DFT results

rhombohedral GdTlSe2(11-20) slab (R-3m), d_slab = 6.2 Å by GGA-PBEsol -> highest spin magnetic moment among all atomic sites 6.930 μ_B